Simulation summary

formula, system, theory, remark, change in adsorption energy relative to the clean surface (positive = weaker binding) [eV]
MoO2Cl2 on CH3/Mo(110) at a precoverage of 3.6 CH3/nm², cell cross-section 1.12 nm^2, rev-vdW-DF2, this method missed its lab check on clean surfaces; it may split as it lands, 0.34